Simulation summary

HSE06 gives W3CrO12 (Cm) (remark: doubtful: the cell's symmetry or starting geometry may have kept it from a lower structure) a theoretical band gap of 2.45 eV. PET-OMat-S (machine-learned potential) gives W2Pd2AgAu (Imma) (at 4 GPa) an atomic volume of 15.9 Å³/atom. HSE06 predicts that Cd3GeTe4 (Pm-3m) has an atomic volume of 27.6 Å³/atom. HSE06 gives NiPd5In4 (C2/m) an atomic volume of 18.7 Å³/atom. r2SCAN gives ScIn3AlN5 (R3m) an incompressibility of 151 GPa. r2SCAN+D3(BJ) gives SrPdCl6 (R-3m) an atomic volume of 24.8 Å³/atom. r2SCAN predicts that PuIn2 (P6/mmm) (remark: not the ground state; doubtful: it relaxed to a cell whose proportions differ from the given one's by over 8%) has a lowest optical phonon frequency at Γ (imaginary shown as negative) of 44.74 cm-1. SevenNet-l3i5 (machine-learned potential) predicts that BaLaTi2O6 (P4/mmm) has an atomic volume of 12.8 Å³/atom.